DFT results

amorphous oxide with a metal composition of In:Ga:Zn = 4:1:1, H atom (of a hydroxyl; nearest O at 0.980 and 1.73 Å; its O has In at 2.11 Å (which has 6 O), In at 2.29 Å (6 O), In at 2.38 Å (6 O)) at interstitial H (charge +1; as a hydroxyl; nearest metals In at 2.4 Å, In at 2.6 Å, In at 2.7 Å, Ga at 2.8 Å and Ga at 2.8 Å) by r2SCAN (remark: such values missed their lab check, which had only other elements; a learned potential made the glass; includes a lasting rearrangement of the glass) → ²H quadrupole coupling constant C_Q 0.242 MHz, electric-field-gradient (EFG) asymmetry η 0.08
amorphous In-Ga-Zn oxide (In:Ga:Zn = 5:1:6), H atom (of a hydroxyl; nearest O at 0.974 and 2.11 Å; its O has Zn at 2.01 Å (which has 4 O), Zn at 2.08 Å (4 O), Zn at 2.14 Å (5 O)) at interstitial H (charge +1; as a hydroxyl; nearest metals Zn at 2.5 Å, Zn at 2.5 Å, Zn at 2.5 Å, Zn at 2.6 Å and Zn at 2.8 Å) by r2SCAN (remark: such values missed their lab check, which had only other elements; a learned potential made the glass; includes a lasting rearrangement of the glass) → ²H quadrupole coupling constant C_Q 0.273 MHz, electric-field-gradient (EFG) asymmetry η 0.01
a-In-Ga-O (cation ratio In:Ga = 1:1), H atom (neighbours Ga at 1.54 Å (which has 3 O); nearest O at 2.45 and 2.68 Å) at interstitial H (charge -1; as H on metal; nearest metals Ga at 1.5 Å, Ga at 2.6 Å, Ga at 2.9 Å, In at 2.9 Å and Ga at 3.0 Å) by HSE06 on r2SCAN geometries (remark: such values missed their lab check, which had only other elements; a learned potential made the glass; usually not the lowest form at this charge; includes a lasting rearrangement of the glass) → ²H quadrupole coupling constant C_Q 0.081 MHz, electric-field-gradient (EFG) asymmetry η 0.04
amorphous oxide with a metal composition of In:Ga:Zn = 3:2:1, H atom (neighbours In at 1.80 Å (which has 5 O); nearest O at 2.49 and 2.54 Å) at interstitial H (charge -1; as H on metal; nearest metals In at 1.8 Å, Ga at 2.4 Å, Ga at 2.9 Å, In at 2.9 Å and Zn at 3.0 Å) by LAK on r2SCAN geometries (remark: such values missed their lab check, which had only other elements; a learned potential made the glass; usually not the lowest form at this charge) → ²H quadrupole coupling constant C_Q 0.046 MHz, electric-field-gradient (EFG) asymmetry η 0.27
amorphous In-Ga-Zn oxide (In:Ga:Zn = 1:2:1), H atom (neighbours Ga at 1.56 Å (which has 3 O); nearest O at 2.59 and 2.62 Å) at interstitial H (charge -1; as H on metal; nearest metals Ga at 1.6 Å, Zn at 2.6 Å, Ga at 2.8 Å, Zn at 2.9 Å and In at 3.0 Å) by LAK on r2SCAN geometries (remark: such values missed their lab check, which had only other elements; a learned potential made the glass; usually not the lowest form at this charge; includes a lasting rearrangement of the glass) → ²H quadrupole coupling constant C_Q 0.082 MHz, electric-field-gradient (EFG) asymmetry η 0.05
non-crystalline Ga2O3, H atom (of a hydroxyl; nearest O at 0.976 and 1.94 Å; its O has Ga at 1.88 Å (which has 4 O), Ga at 1.94 Å (5 O)) at interstitial H (charge +1; as a hydroxyl; nearest metals Ga at 2.5 Å, Ga at 2.5 Å, Ga at 2.8 Å, Ga at 2.9 Å and Ga at 3.2 Å) by LAK on r2SCAN geometries (remark: such values missed their lab check, which had only other elements; a learned potential made the glass; includes a lasting rearrangement of the glass) → ²H quadrupole coupling constant C_Q 0.261 MHz, electric-field-gradient (EFG) asymmetry η 0.04
amorphous oxide with a metal composition of In:Ga:Zn = 2:3:1, H atom (of a hydroxyl; nearest O at 0.972 and 1.97 Å; its O has Ga at 2.05 Å (which has 6 O), Ga at 2.12 Å (5 O), In at 2.25 Å (5 O)) at an O vacancy holding two H (charge +2; as one H on metal and a hydroxyl; the missing O was bonded to 2 In and 2 Ga; nearest metals Ga at 1.9 Å, Ga at 2.4 Å, In at 2.5 Å, In at 3.0 Å and In at 3.4 Å) by HSE06 on r2SCAN geometries (remark: such values missed their lab check, which had only other elements; a learned potential made the glass) → ²H quadrupole coupling constant C_Q 0.272 MHz, electric-field-gradient (EFG) asymmetry η 0.03
amorphous In-Ga-Zn oxide (In:Ga:Zn = 2:1:1), H atom (neighbours Ga at 1.79 Å (which has 4 O), Zn at 1.99 Å (3 O), In at 2.07 Å (4 O); nearest O at 2.47 and 2.56 Å; H at 2.28 Å) at an O vacancy holding two H (charge +2; as one H on metal and a hydroxyl; the missing O was bonded to 1 In, 2 Ga and 1 Zn; nearest metals Ga at 1.7 Å, Zn at 2.0 Å, In at 2.2 Å, Ga at 2.9 Å and In at 3.8 Å) by HSE06 on r2SCAN geometries (remark: such values missed their lab check, which had only other elements; a learned potential made the glass) → ²H quadrupole coupling constant C_Q -0.029 MHz, electric-field-gradient (EFG) asymmetry η 0.28